## gaseous CH3CH2CCCH2
ωB97M-V//ωB97X-D3(BJ) results
remark: not checked against measurements
adiabatic EA: 0.74 eV

## Mo(CO)(NO)* → Mo(NO)* + CO* on Mo(321)
r2SCAN+rVV10//rev-vdW-DF2 results
remark: this method puts whole depositions too far uphill; a ligand is bound by another atom than usual
reaction energy with each species adsorbed separately: 0.46 eV